TiMo (Cmmm, #65), -2.4% uniaxial strain along [010] / PBEsol+SOC / density of states within about 0.2 eV of the Fermi level 1.294 states/eV per atom / mean Fermi velocity 4.207 10⁵ m/s
B2 nickel monoaluminide (Pm-3m, #221), +1.6% biaxial strain in the (111) plane / DFT (PBE) / density of states within about 0.2 eV of the Fermi level 0.425 states/eV per atom / mean Fermi velocity 7.180 10⁵ m/s / energy relative to the unstrained cell 6.628 meV/atom / mean in-plane stress, positive in tension 5.343 GPa
Fe2CoGa (Fm-3m) / revTPSS / density of states within about 0.2 eV of the Fermi level 0.924 states/eV per atom / mean Fermi velocity 3.277 10⁵ m/s / spin polarisation near the Fermi level -54.09 % / largest spin moment on one atom 2.183 μB
Mo6AlPt (Pm-3, #200) / DFT (r2SCAN) / density of states within about 0.2 eV of the Fermi level 0.554 states/eV per atom
AgIn (P-6m2, #187), +2% uniaxial strain along [11-20] / PBE+D3(BJ) / density of states within about 0.2 eV of the Fermi level 0.294 states/eV per atom / energy relative to the unstrained cell 0.946 meV/atom / uniaxial stress, positive in tension 0.744 GPa
B2 PtAl (Pm-3m) / DFT (PBE) / density of states within about 0.2 eV of the Fermi level 0.340 states/eV per atom
TiTaMo4 (Amm2, #38), +2.4% uniaxial strain along [001] / DFT (r2SCAN) / density of states within about 0.2 eV of the Fermi level 0.641 states/eV per atom
Ta3Zr2C3Si2 (R3m), on the lattice of Ta3Ti2C3Si2 / DFT (PBE) / density of states within about 0.2 eV of the Fermi level 0.501 states/eV per atom
zinc (Zn) (P6/mmm, #191) / SCAN / density of states within about 0.2 eV of the Fermi level 0.261 states/eV per atom / mean Fermi velocity 12.17 10⁵ m/s
FePd2Ni3 (P4mm, #99), on the lattice of FeCo2Ni3 / DFT (PBEsol) / density of states within about 0.2 eV of the Fermi level 1.216 states/eV per atom / spin polarisation near the Fermi level -57.13 % / largest spin moment on one atom 2.474 μB
LiMo3Se6 (P-3m1, #164) / rVV10 / density of states within about 0.2 eV of the Fermi level 0.540 states/eV per atom
CrB-type HfAl (Cmcm, #63), at 20 GPa / DFT (PBEsol) / density of states within about 0.2 eV of the Fermi level 0.550 states/eV per atom / mean Fermi velocity 4.707 10⁵ m/s
PbSiGe2 (P3m1, #156), +2% biaxial strain in the (0001) plane / DFT (PBEsol) / density of states within about 0.2 eV of the Fermi level 0.198 states/eV per atom / mean in-plane stress, positive in tension 2.161 GPa
NiAs-type chromium monotelluride / DFT (PBE) (remark: not the ground state) / density of states within about 0.2 eV of the Fermi level 1.233 states/eV per atom / mean Fermi velocity 2.944 10⁵ m/s / largest spin moment on one atom 3.349 μB; vs experiment: ordered moment 2.45 μB (NiAs type, for Cr)
Mg2CuZnO4 (P4mm, #99) / r²SCAN+rVV10 / density of states within about 0.2 eV of the Fermi level 0.128 states/eV per atom / spin polarisation near the Fermi level -92.93 % / largest spin moment on one atom 0.632 μB
LaPt5 (P6/mmm, #191) / DFT (PBE) (remark: doubtful) / density of states within about 0.2 eV of the Fermi level 0.626 states/eV per atom
Ta3Zr2NbN3 (Cm) / DFT (PBE) / density of states within about 0.2 eV of the Fermi level 0.326 states/eV per atom
Ga2AsSb (R3m, #160), on the lattice of In2AsSb / DFT (PBE) (remark: doubtful) / density of states within about 0.2 eV of the Fermi level 0.083 states/eV per atom
BaYAs (I4/mmm, #139), -2% biaxial strain in the (110) plane / AM05 / density of states within about 0.2 eV of the Fermi level 0.949 states/eV per atom / energy relative to the unstrained cell 10.46 meV/atom / mean in-plane stress, positive in tension -3.209 GPa
NbWCN (Pmm2) / rev-vdW-DF2 / density of states within about 0.2 eV of the Fermi level 0.116 states/eV per atom
RbAgF3 (Pm-3m, #221), -0.5% uniaxial strain along [111] / DFT (PBEsol) / density of states within about 0.2 eV of the Fermi level 0.273 states/eV per atom / energy relative to the unstrained cell 0.086 meV/atom / uniaxial stress, positive in tension -0.216 GPa
MoSn2S6 (C2/m) / rev-vdW-DF2 / density of states within about 0.2 eV of the Fermi level 0.446 states/eV per atom / spin polarisation near the Fermi level 33.25 % / largest spin moment on one atom 0.483 μB
TiSSe (P3m1) / PBE+D3(BJ) / density of states within about 0.2 eV of the Fermi level 0.253 states/eV per atom / mean Fermi velocity 3.676 10⁵ m/s / shear modulus (Hill average) 31.06 GPa / Young's modulus (Hill average) 74.86 GPa / elastic constant C11 125.4 GPa / elastic constant C12 26.44 GPa
YAl2Si2 (P-3m1) / WC / density of states within about 0.2 eV of the Fermi level 0.326 states/eV per atom
Ta2VC3 (Immm, #71) / DFT (PBE) / density of states within about 0.2 eV of the Fermi level 0.425 states/eV per atom
nickel selenide (NiSe), ultrathin sheet / DFT (PBE) / density of states within about 0.2 eV of the Fermi level 1.261 states/eV per atom
MoGa2B2 (Imm2, #44), on the lattice of MoAl2B2 / DFT-LDA (remark: doubtful) / density of states within about 0.2 eV of the Fermi level 0.054 states/eV per atom
In2CuSn (P3m1, #156) / SCAN / density of states within about 0.2 eV of the Fermi level 0.444 states/eV per atom / mean Fermi velocity 9.168 10⁵ m/s
ZrVSi2 (Pmmm, #47) / DFT (r2SCAN) / density of states within about 0.2 eV of the Fermi level 0.679 states/eV per atom
CrFeAl2Ge2 (P-4m2, #115), +3% biaxial strain in the (100) plane, other dimensions held / DFT (PBE) / density of states within about 0.2 eV of the Fermi level 0.439 states/eV per atom / spin polarisation near the Fermi level -38.24 % / largest spin moment on one atom 1.808 μB
Mo3C2P (R32, #155) / DFT (PBEsol) / density of states within about 0.2 eV of the Fermi level 0.289 states/eV per atom
SiSn (I-4m2) / DFT (r2SCAN) / density of states within about 0.2 eV of the Fermi level 0.376 states/eV per atom / mean Fermi velocity 12.89 10⁵ m/s